Calculated properties

[LAK] Lu2Ni2In (space group Cmmm, orthorhombic), cell chosen so that a < b (remark: not checked against measurements): Sharvin conductance per unit area through the (001) plane = 0.557 ×10¹⁵ S/m², Sharvin conductance per unit area through the (100) plane = 0.637 ×10¹⁵ S/m², Sharvin conductance per unit area through the (010) plane = 0.312 ×10¹⁵ S/m², Sharvin conductance per unit area through the (110) plane = 0.629 ×10¹⁵ S/m², Sharvin conductance per unit area through the (101) plane = 0.693 ×10¹⁵ S/m², Sharvin conductance per unit area through the (011) plane = 0.560 ×10¹⁵ S/m²
[LAK on r2SCAN geometries] a-In–Ga–Zn–O with cation ratio In:Ga:Zn = 4:1:1, O atom (bonded to 3 In and 1 Zn; 3.24 Å from the defect) at interstitial H (charge -1; as a hydroxyl; nearest metals Zn at 2.4 Å, In at 2.7 Å, In at 3.1 Å, Ga at 3.1 Å and Ga at 3.2 Å) (remark: such values missed their lab check; a learned potential made the glass; it may ionize in a larger cell; metals trap two of the electrons, and in HSE06 such forms are almost never as stable as charge +1; includes a lasting rearrangement of the glass): ¹⁷O quadrupole coupling constant (C_Q) = -2.29 MHz
[r2SCAN ΔSCF on HSE06 geometries] SiO2/4H-SiC (polar faces), Si atom (bonded to 3 O at 1.62 to 1.67 Å and 1 Si at 2.49 Å; 1.3 Å from the defect's centre; 4.6 Å into the amorphous SiO2 from the interface at the C face (000-1) of 4H-SiC) at an O vacancy (charge 0; 4.3 Å into the amorphous SiO2 from the interface at the C face (000-1) of 4H-SiC) in a stack (remark: atoms' shifts narrowly missed their lab check; one small model of the interface; the frozen core made Si's shifts 12% too large in test molecules): Si 2p core-level shift relative to the same atom in the defect-free structure = -0.67 eV
[r2SCAN meta-GGA] V_O containing one H in amorphous In_1Sn_1Zn_1O_x, E_F = E_CBM, μ referenced to ½O2 and ½H2 (remark: a learned potential made the glass; not checked against measurements): site-to-site standard deviation of the formation energy in charge state +1 = 0.23 eV
[HSE06 on r2SCAN geometries] a-In–Ga–Zn–O with cation ratio In:Ga:Zn = 1:3:6, O atom (bonded to 1 In, 1 Ga and 2 Zn; 3.78 Å from the defect) at an O vacancy (charge +2; the missing O was bonded to 4 Zn; nearest metals Zn at 2.1 Å, Zn at 2.6 Å, Zn at 2.8 Å, Zn at 2.9 Å and Ga at 3.5 Å) (remark: such values missed their lab check; a learned potential made the glass): ¹⁷O quadrupole coupling constant (C_Q) = -2.97 MHz
[binary-encounter-Bethe (BEB) theory on G0W0 levels//ωB97X-D3(BJ)] gaseous SnMe3(iPr), name: isopropyltrimethyltin (remark: this method missed its lab check): total electron ionization (EI) cross-section maximum = 23.4 Å²
[r2SCAN+rVV10//rev-vdW-DF2] SiH3CH3* dissociation to CH3* and SiH3* on the Si-terminated TaSi2(10-12) surface at a precoverage of 7.9 Br nm⁻², 1.53 nm² of surface per periodic cell (remark: the same calculation in rev-vdW-DF2 missed its lab check on clean surfaces' barriers; the surface itself rearranges; an adsorbed state may be short-lived; the layer has a lower arrangement that the search missed; the layer rearranges into a higher form than its reference, and a lower one may exist; may include a further rebuilding of the surface): activation barrier relative to the adsorbed reactant = 4.22 eV, reverse E_a relative to isolated adsorbed products = 2.44 eV
[r2SCAN meta-GGA] hafnium monocarbide (HfC) (space group Fm-3m, cubic), Si interstitial defect: net Bader charge of silicon = 2.43 e, Si magnetic moment = 0 μ_B, V_rel = 17.2 Å3, closest Si-C contact = 1.89 Å, closest Si-Hf contact = 2.37 Å
[HSE06 hybrid DFT] C on Ga's site with added H near the interface of Si3N4 on the polar faces of GaN, 0.5 Å into the GaN from interface 1, the Ga face, (0001), of GaN against Si3N4 (remark: one site in one model): M_tot (spin) for charge state -2 = 0.00 μ_B
[PBE0-D3(BJ) on r2SCAN+rVV10 geometries] amorphous phase of La2Si2O7, reaction Si-O + HBr → Si-Br + H-O of one molecule with one Si-O bond, single site picked for low TS energy, d(Si–O) = 1.61 Å, attacked Si coordination 4 O, leaving O coordination 1 Si + 2 La, angles to the bond at that O = 97°, 113° (remark: a learned potential made the glass; the molecule splits at another bond first; the attacked bond doesn't fully break): calculated supercell band gap at Γ in the product state = 6.34 eV
[ωB97X-D3(BJ)] the gas-phase protolysis Sn(OH)2Cl2 + H2O → Sn(OH)3Cl + HCl: R_Sn–Cl (reacting bond in reactant 1) = 2.29 Å, MBO of the reacting Sn–Cl bond in reactant 1 = 1.01, q_Hirshfeld(Sn) in the first reactant = 0.70 e, bond distance d(H–O) (reactant 2, reacting bond) = 0.96 Å, Mayer bond order (MBO) of the reactive H–O bond in the second reactant = 1.00
[rev-vdW-DF2] dissociation step *CHCHO → *HCO + *CH on the (100) facet of Rh: C–C distance at the transition state (breaking bond) = 1.71 Å, ν_imag of the transition state (magnitude, slab frozen) = 404 cm-1, Q_ads^TS (Bader, net) = -0.64 e, E_ZPE(TS) − E_ZPE(IS) = -0.12 eV